Computed values

According to transition-state theory on optB88-vdW//r2SCAN+rVV10, the reaction O-H* + Mo(NMe2)4 → O-Mo(NMe2)3* + HNMe2 (Mo(NMe2)4 = tetrakis(dimethylamido)molybdenum) on amorphous HfO$_2$ with 6.7 OH/nm² (1.19 nm² periodic slab, gas held at 10 Pa) (remark: not checked against measurements; one patch of a glass that a learned potential made; the path was followed in a higher electronic state) has an Arrhenius activation energy of the gaseous product's desorption step, 250 °C of 0.77 eV and a log10 of the first-order rate constant for desorption of the gaseous product in s⁻¹ at 250 °C of 10.7.